ScPt2Si (scandium platinum silicide) [Cmcm]; rSCAN (remark: doubtful: it includes the strain energy of another functional's geometry); formation energy: -1.21 eV/atom
LiSnBr3 (lithium tin bromide) [P2_1/m]; PET-OMat-S (machine-learned potential); formation energy: -1.22 eV/atom
BaPd2Sn2 intermetallic [P4/nmm], (100) facet, t_film = 7.1 Å; PBEsol; work function: 3.55 eV
YFe6Ga6 [Immm], neutral Y-on-Fe antisite (site 1 of 2), 26-atom cell; PBEsol; density of states within about 0.4 eV of the Fermi level: 0.670 states/eV per atom; spin polarisation near the Fermi level: -24.73 %; net spin moment of the cell: 17.8 μB; largest spin moment on one atom: 2.169 μB
Sn5Ge5Si6 [P1]; HSE06; computed gap between filled and empty levels: 0.146 eV
LaY3S6 (lanthanum yttrium sulfide) [P2_1/m], (010) facet, t_film = 7.9 Å; r²SCAN; electron affinity: 3.42 eV
SnCd2SiAs4 [I-4]; r²SCAN; electron effective mass: 0.04 m_e
TiAlV2C4 (titanium aluminum vanadium carbide) [P-1], neutral vanadium vacancy defect (Va_V), cell size N_atoms = 32; PBEsol; density of states within about 0.4 eV of the Fermi level: 0.319 states/eV per atom